Within r²SCAN+SOC, a neutral palladium vacancy in AlPdSrBa (#160) (28-atom cell) is found to have a density of states within about 0.4 eV of the Fermi level of 0.889 states/eV per atom.
Molybdenum incorporated on the hafnium sublattice (13-fold site) in Ga<sub>2</sub>CoHf<sub>6</sub> (#189) (5.56% Mo) was studied in DFT (PBEsol), where its density of states within about 0.4 eV of the Fermi level equals 0.923 states/eV per atom.
A neutral scandium vacancy in Sc<sub>3</sub>MgO (#221) (40-atom cell) was studied in DFT (PBEsol), where its density of states within about 0.4 eV of the Fermi level equals 0.784 states/eV per atom.
Within HSE12, a neutral lead vacancy in Pb<sub>3</sub>La<sub>5</sub>Se (#193) (36-atom cell) is found to have a density of states within about 0.4 eV of the Fermi level of 0.595 states/eV per atom.
A neutral Cr-on-Mo antisite (next to 2 Cr, 8 Ir and 2 Mo) in Mo2CrIr5 (Amm2) (32-atom cell) was studied in r²SCAN+rVV10, where its density of states within about 0.4 eV of the Fermi level equals 0.672 states/eV per atom.
Within r2SCAN meta-GGA, InZr<sub>2</sub>ScN (#123) is found to have a density of states within about 0.4 eV of the Fermi level of 0.635 states/eV per atom.
Within DFT (PBEsol), HgSn<sub>2</sub>PbTe<sub>4</sub> (#47) is found to have a density of states within about 0.4 eV of the Fermi level of 0.310 states/eV per atom.
A neutral antimony antisite on the zirconium site (8-fold site) in Zr<sub>5</sub>Sb<sub>3</sub> (#193) (48-atom cell) was studied in HSE06 hybrid DFT, where its density of states within about 0.4 eV of the Fermi level equals 0.653 states/eV per atom.
Pb substituting for Ge in La10Ge3As3 (P-62m) (1 in 6) was studied in DFT (PBEsol), where its density of states within about 0.4 eV of the Fermi level equals 1.011 states/eV per atom.
Within r2SCAN meta-GGA, Ti3FePd12 (P-6m2) is found to have a density of states within about 0.4 eV of the Fermi level of 0.425 states/eV per atom, a spin polarisation near the Fermi level of -15.07 % and a largest spin moment on one atom of 3.700 μB.
Within DFT (PBEsol), selenium incorporated on the bismuth sublattice in Bi<sub>2</sub>Ti<sub>2</sub>Sr<sub>2</sub>OF<sub>2</sub> (#69) (1 in 8) (remark: doubtful: it relaxed to a cell whose proportions differ from the given one's by over 8%) is found to have a density of states within about 0.4 eV of the Fermi level of 0.354 states/eV per atom.
Within DFT (PBEsol), a neutral titanium vacancy in Co<sub>2</sub>CrTi (#123) (32-atom cell) is found to have a density of states within about 0.4 eV of the Fermi level of 0.916 states/eV per atom, a spin polarisation near the Fermi level of 62.76 %, a net spin moment of the cell of 29.15 μB and a largest spin moment on one atom of 2.118 μB.